Simulation summary

HF-induced splitting of Ti(OH)3-OTi(OH)3 (TiO2 model cluster) at its Ti–O bond with H3O⁺ as co-reactant under aqueous conditions, pathway with the new ligand coordinating to the metal first, 3 additional explicit waters, preformed etchant complex at 1 mol/L by PBE0-D3(BJ)/SMD//B3LYP-D4 (remark: this method missed its lab check; includes the metal's uptake of water; the metal may hold too few waters; forms with a further bridge, which can be much lower, were left out) → Gibbs energy of the reactant complex relative to the separated reactants (25 °C) -17.6 kJ/mol, Gibbs energy of the intermediate relative to the separated reactants (with the bond whole and a new group other than water on the metal, 25 °C) -58.6 kJ/mol, Gibbs energy of the product complex relative to the separated reactants (25 °C) -20.3 kJ/mol
Ge at the coincidence-site interface joining Mo(110) to TiN(001), solute coverage 1 atom per 0.84 nm², 12:10 coincidence cell, 26.2° rotation, TiN strained -1.9% and -4.1% by r2SCAN (remark: this method missed its lab check; an idealized interface, with no sites tried inside the TiN; the fracture surfaces are metastable) → Rice-Wang change in the work of separation per solute atom (negative if embrittling) (solute on the Mo fracture surface) -1.88 eV, change in the work of separation per area (solute on the Mo fracture surface) -0.36 J/m²
bare Ni(111) surface, Mo atom (in C5MoO5; bonded to 5 C and O, and to 3 Ni of the surface) of reacted Mo(CO)6 (split into C5MoO5 (on Ni) and CO (on Ni)), at a coverage of 1.20/nm² by r2SCAN+rVV10 (remark: other products may be lower) → shortest bond length Mo-C 1.95 Å, longest bond length Mo-C 2.54 Å, bond length Mo-O 2.29 Å, shortest bond length Mo-Ni (to the surface) 2.46 Å, longest bond length Mo-Ni (to the surface) 2.71 Å, height above the adsorbate-free surface's top heavy atom 2.1 Å
amorphous InZnO_x (In/Zn = 1/1), O atom (bonded to 3 In; to 4 In without the defect; 3.43 Å from the defect) at interstitial H (charge -1; as a hydroxyl; nearest metals In at 2.5 Å, In at 2.5 Å, In at 2.7 Å, Zn at 2.8 Å and In at 2.9 Å) by r2SCAN (remark: such values missed their lab check; a learned potential made the glass; it may ionize in a larger cell; metals trap two of the electrons, and in HSE06 such forms are almost never as stable as charge +1) → quadrupole coupling C_Q of ¹⁷O 3.86 MHz, field-gradient asymmetry η 0.80
N vacancy with 2 F atoms added near the interface between Si3N4 and the polar faces of Al0.25Ga0.75N, 1.2 Å inside a-Si3N4, from interface 1, the metal face (0001) of Al0.25Ga0.75N against Si3N4 by HSE06 (remark: one site in one model; not checked against measurements) → binding energy (positive if bound) relative to 2 free F atoms (charge +1 before and after) 9.95 eV, binding energy (positive if bound) relative to 2 free F atoms (Fermi level at the VBM of Al0.25Ga0.75N) 7.88 eV, binding energy (positive if bound) relative to 2 free F atoms (Fermi level at mid-gap of Al0.25Ga0.75N) 9.95 eV, binding energy (positive if bound) relative to 2 free F atoms (Fermi level at the CBM of Al0.25Ga0.75N) 8.59 eV
reaction Ti(CH3CH(CH3)O)3(CH3C(CH3)O)* → Ti(CH3CH(CH3)O)3* + CH3C(CH3)O* on Si/Ti-terminated Ti5Si3(0001) by RPBE//rev-vdW-DF2 (remark: the program warned about an electronic state) → activation barrier from the adsorbed reactant 0.09 eV
(0001) face of beta-Si3N4 carrying 6.0 NH2 sites and 6.0 NH sites per nm², band of the wag of BH2 bonded to B and N (the lower in wavenumber of 2 such; 2 modes per cell) at the reacting site after the step N-H* + B2H6 → N-B2H5* + H2, cell covering 1.5 square nanometres by rev-vdW-DF2 (remark: not checked against measurements; the product may have lower forms) → infrared intensity (per cell, field normal to the surface) 2.2 km/mol
initially bare Si0.5Ge0.5(100), with buckled dimers (p(2×2)), after adsorbing 6.5 O per nm², reaction H2O(g) → O(surface) + H2(g), 1.23 nm² cell by RPBE//r2SCAN+rVV10 (remark: r2SCAN+rVV10 missed its lab check on metals; a rebuilt layer, which a real surface needn't reach; one random arrangement of the alloy) → mean reaction energy (from zero up to this coverage) -1.24 eV
ScF3 (100) facet at its site of sixfold coordination, ligand transfer F* + Hacac → acac* + HF, which hands acac to a top Sc atom (originally bonded to 6 F), simulation cell with a 1.62 nm² cross-section parallel to the surface by RPBE//r2SCAN+rVV10 (remark: not checked against measurements) → adsorption energy before reaction (negative if bound) -0.73 eV, reaction energy (from the separated reactants to the separated products) -0.14 eV, reaction energy (from the separated reactants to the adsorbed products, before desorption) 0.06 eV, desorption energy of the gaseous product -0.20 eV
monoclinic hafnium oxide [P21/c], Sn replacing Hf complexed with W replacing Hf (SnHf–WHf), charge +1, spin 1/2, about C1 symmetry, nucleus: Hf with 7 O at 2.03 to 2.24 Å, 3.29 Å from the atom with the most spin by HSE06 → net spin on the atom (in its Voronoi cell) 0.001 electrons
amorphous HfO2/amorphous SiO2 heterostructure, Hf atom (bonded to 5 O at 1.96 to 2.28 Å and 2 H at 2.00 to 2.33 Å; bonded to the added H; 1.5 Å into the amorphous HfO2 from the interface) at an O vacancy with added 2 H (charge 0; 0.6 Å into the amorphous HfO2 from the interface) in a stack by PBEsol ΔSCF on HSE06 geometries (remark: atoms' shifts narrowly missed their lab check; one small model of the interface; includes a wider rearrangement of the stack; the frozen core made Hf's shifts 21% too large in test molecules) → core-level Hf 4f binding-energy shift (relative to the mean line inside the amorphous HfO2 without the defect) -0.07 eV, initial-state part of the Hf 4f shift (relative to the mean line inside the amorphous HfO2 without the defect) -0.10 eV, final-state (screening) part of the Hf 4f shift (relative to the mean line inside the amorphous HfO2 without the defect) 0.03 eV
otherwise bare amorphous InGaZnO4 slab carrying 3.4 adsorbed HCl per nm², simulation cell with a 1.16 nm² cross-section parallel to the surface by r2SCAN+rVV10 (remark: a rebuilt layer, which a real surface needn't reach; from a provisional projection; one patch of a glass that a learned potential made) → mean ICOHP of the intact back bonds to O before the modification (surface Ga bonded to 1 Cl of the added atoms) -6.17 eV, mean ICOHP of the intact back bonds to O after the modification (surface Ga bonded to 1 Cl of the added atoms) -5.94 eV
the reaction CHCHCCH(O)CH2CH2CC* → CHCHCCH(O)CH2CHCC* + H* on Rh(100) by harmonic transition-state theory on optB88-vdW//rev-vdW-DF2 (remark: the same calculation in rev-vdW-DF2 missed its lab check on barriers) → log10 of the forward rate constant in s⁻¹ (200 °C) 2.2, log10 of the forward rate constant in s⁻¹ (300 °C) 4.2, log10 of the forward rate constant in s⁻¹ (400 °C) 5.6, log10 of the backward rate constant in s⁻¹ (300 °C, per site at unit coverages) 8.1
the aqueous equilibrium [VO(H2O)5]²⁺ + C6H4O2²⁻ ⇌ [VO(C6H4O2)(H2O)3] + 2 H2O, ligand, in any protonation state: catecholate by ωB97M-V/C-PCM//B3LYP-D4 with no outer waters (remark: the same calculation in ωB97M-V/SMD missed its lab check) → log10 of the binding constant at 25 °C 53.4
wurtzite gallium nitride, Be replacing Ga complexed with Ca replacing Ga (BeGa–CaGa), total magnetic moment 1 μB for q = -1 and 0 μB for q = -2 by HSE06 + one-dimensional multiphonon theory (remark: the pair isn't bound at some charges; from an extrapolated curve; other routes probably dominate; such values missed their lab check badly, and real capture can be far faster) → direct multiphonon capture cross-section at 300 K (hole capture at charge -2) 1.1e-15 cm², direct multiphonon capture cross-section at 150 K (hole capture at charge -2) 8.9e-16 cm², direct multiphonon capture cross-section at 450 K (hole capture at charge -2) 1.8e-15 cm², direct multiphonon capture coefficient at 300 K (hole capture at charge -2) 1.1e-08 cm³/s, activation energy of the capture cross-section near 300 K (hole capture at charge -2) 0.03 eV
ordered PbZr0.5Ti0.5O3 [R3m], Re replacing Pb (RePb), Wyckoff 3a site, 9-fold coordinated by O, mean neighbour distance 2.77 Å by r2SCAN (remark: this charge state isn't settled) → distance from the Re atom to its nearest neighbour, O (charge -1) 2.06 Å, displacement of the Re atom from the lattice site (charge -1) 1.52 Å, distance from the Re atom to its nearest neighbour, O (charge -3) 2.10 Å, displacement of the Re atom from the lattice site (charge -3) 1.56 Å
4H-silicon carbide, antisite Si on the C sublattice complexed with N in an interstitial position (Si_C–N_i), 4H polytype, charge +1, C1 symmetry, local vibrational mode: the 4th highest of 5, mostly of atoms other than the defect's N and Si, in a phonon gap by r2SCAN (remark: its lab check passed, but had no case like this) → harmonic wavenumber 676 cm-1, harmonic wavenumber (³⁰Si in place of ²⁸Si at the defect's Si) 675 cm-1, harmonic wavenumber (¹³C in place of ¹²C at a C 2.10 Å from the defect's Si) 663 cm-1
wurtzite aluminum nitride [P63mc], Li replacing Al complexed with Si replacing Al (LiAl–SiAl), ground-state structure at each charge state q by HSE06 (remark: the spin is unsure; not checked against measurements) → relaxation volume (charge +1, Fermi level at the valence band top) 0.9 Å³, relaxation volume (charge +1, Fermi level at the conduction band bottom) 7.9 Å³, slope of the formation energy with tensile biaxial strain in the (001) plane (charge +1, Fermi level at the valence band top) 50 meV/%, slope of the formation energy with tensile strain under uniaxial stress along [100] (charge +1, Fermi level at the valence band top, minimum over orientations) 6 meV/%, slope of the formation energy with tensile strain under uniaxial stress along [100] (charge +1, Fermi level at the valence band top, maximum over orientations) 41 meV/%
sapphire (alumina), C replacing O complexed with Ca replacing Al (CO–CaAl), charge 0, spin 1/2, about C1 symmetry, nucleus: Ca with 5 O at 2.10 to 2.48 Å and 1 C at 2.31 Å, part of the defect, 2.31 Å from the atom with the most spin by HSE06 (remark: this charge is never the stable one) → quadrupole coupling eQVzz/h of ⁴³Ca -5.33 MHz, field-gradient asymmetry η 0.14, net spin on the atom (in its Voronoi cell) 0.007 electrons, net s spin on the atom (in its PAW sphere) -0.001 electrons, net d spin on the atom (in its PAW sphere) 0.003 electrons
interstitial O near the Al2O3/Si(001) interface, 5.2 Å into the amorphous Al2O3 from interface 2, the lower (001) face of Si against Al2O3, bonded to 2 Al + 1 O at charge 0, bonded to 3 Al at charge -2 by HSE06 (remark: one site in one model; shallow levels aren't counted; its depth differs with its charge) → stable charge across the gap of Si -2 e
near-interfacial V_O (H added) in SiO2/Si(001), d_int = 1.1 Å (in a-SiO2, from interface #1) by HSE06 (remark: one site in one model; not checked against measurements) → binding energy (positive if bound) relative to interstitial H 2.3 Å into the amorphous SiO2 (Fermi level at the VBM of Si) 0.92 eV, binding energy (positive if bound) relative to interstitial H 2.3 Å into the amorphous SiO2 (Fermi level at mid-gap of Si) 0.92 eV
oxidative attack of H2O2 on the Si–Ge bond of the Si(GeH3)(OH)2–GeH3 cluster model of SiGe in water, no further explicit waters, etchant at 1 mol/L, one-step oxidation by ωB97M-V/C-PCM//B3LYP-D4 (remark: this method missed its lab check; the change with temperature is unreliable; ωB97M-V's barriers for Ge and SiGe are far above those from measured etch rates) → log10 of the Eyring rate per bond in s⁻¹ (80 °C, 1 mol/L of etchant) -8.2
clean tantalum (110) surface, ordered monolayer of the alcohol C10H5F17O (R-OH → RO* + ½ H2, R = 1H,1H,2H,2H-perfluorodecyl) by optB88-vdW on rev-vdW-DF2 geometries (remark: this kind of calculation missed its lab check) → packing density with the lowest energy per molecule (out of 2.61, 3.26 and 3.72) 3.26 molecules/nm²
gaseous Ti(OMe)4(OMe2), name: (dimethyl ether)tetramethoxotitanium by binary-encounter-Bethe (BEB) theory on G0W0 levels//ωB97X-D3(BJ) (remark: not checked against measurements) → peak total electron-impact ionization cross section 32.4 Å², electron energy at the peak of the ionization cross section 81 eV
polar orthorhombic (Pca21) Hf0.5Zr0.5O2 with Ge on 3.12% of the cation sites and Ti on 3.12% of the cation sites, stress-free, one quasi-random Hf15Zr15GeTiO64 cell by PBEsol (remark: not checked against measurements) → calculated band gap (counting any defect levels) 3.0 eV
vanadium aluminum carbide (V2AlC) [P63/mmc], Sb replacing Al (Sb_Al) by r2SCAN → magnetic moment of Sb 0 μB, relaxation volume 5.1 Å³, shortest Sb-V distance 2.73 Å, shortest Sb-Al distance 2.98 Å
gaseous WCl5(NEt2)⁻, doublet, anion of: pentachloro(diethylamido)tungsten by ωB97X-D3(BJ) → shortest W-Cl distance (center to ligand) 2.354 Å, longest W-Cl distance (center to ligand) 2.408 Å, W-N distance 1.934 Å, smallest Cl-W-Cl angle 88 degrees, largest Cl-W-Cl angle 177 degrees, smallest Cl-W-N angle 91 degrees
P_Si defect near the interface of a HfO2/SiO2 stack on Si-strained Si0.75Ge0.25(001), depth 2.1 Å in Si0.75Ge0.25 from interface 1, upper Si0.75Ge0.25(001)/SiO2 interface by HSE06 (remark: one site in one model; one charge is only metastable; includes a wider rearrangement of the stack; this method missed its lab check) → transition level above valence band of Si0.75Ge0.25 (0/-1) 1.02 eV
baddeleyite (zirconia), C replacing O complexed with Ge replacing Zr (CO–GeZr), charge +4, at a 3-fold site of O, C1 symmetry, local vibrational mode: the highest of 3, mainly a stretch of O-C by RPBE at r2SCAN's lattice (remark: its lab check passed, but had no case like this) → harmonic wavenumber 1496 cm-1
CO adsorbed on Ru(0001) precovered with 11.8 F per nm², 1.02 nm² cell by r2SCAN+rVV10//rev-vdW-DF2 (remark: the same calculation in rev-vdW-DF2 missed its lab check on clean surfaces) → adsorption energy (negative if bound) -1.50 eV, change in adsorption energy from the clean surface (positive if weaker) 0.72 eV
bare Cu(111), surface Cu atom (bonded to 9 Cu, and to Cd of the adsorbate; level with the adsorbate-free surface's top heavy atom; one of 3 alike) beside reacted CdMe2 (split into CH3Cd (on Cu) and CH3 (on Cu)), coverage 1.14 per nm² by RPBE ΔSCF on r2SCAN+rVV10 geometries (remark: its lab check passed, but had no case like this; other products may be lower) → core-level Cu 2p3/2 binding energy (from the Fermi level, calibrated to one measured line) 932.71 eV, core-level Cu 2p3/2 binding-energy shift (relative to the substrate's own line) -0.10 eV
amorphous InZnO_x (In/Zn = 2/1), O atom (of a hydroxyl; neighbours In at 2.18 Å (which has 5 O), In at 2.30 Å (6 O), In at 2.63 Å (6 O); H at 0.978 Å; 0.98 Å from the defect) at interstitial H (charge +1; as a hydroxyl; nearest metals Zn at 2.7 Å, In at 2.7 Å, In at 2.9 Å, Zn at 3.0 Å and In at 3.2 Å), broadened by 1 eV, energy scale aligned to the experimental peak of ZnO by LAK with a full core hole on r2SCAN geometries (remark: not checked against measurements; a learned potential made the glass) → peak cross-section of the O K-edge absorption (1st of 2 peaks) 1.34 Mb, peak cross-section of the O K-edge absorption (2nd of 2 peaks) 0.95 Mb